InCuAu₂ (Pmmn, orthorhombic); r²SCAN-L (remark: doubtful: it includes the strain energy of another functional's geometry); ΔH_f -0.1 eV/atom
LiKCsSb (P2₁/m, monoclinic); HSE06 (remark: doubtful: it includes the strain energy of another functional's geometry); ΔH_f -0.5 eV/atom